Calculated properties

the first transition state in the aqueous cleavage of the Nb-O bond of NbO(OH)2-ONbO(OH)2 (a cluster model of Nb2O5) by HF, 3 further explicit waters, etchant at 1 mol/L, a path on which the metal first binds the new group; at this point: Nb-F forms and H transfer by ωB97M-V/SMD//B3LYP-D4 → Wiberg bond index (WBI) for the Nb-O bond to the departing group 0.98, IAO charge on the central Nb atom 1.88 e, intrinsic atomic orbital (IAO) charge of the departing oxygen -0.81 e, Wiberg bond index of the forming Nb–F bond 0.08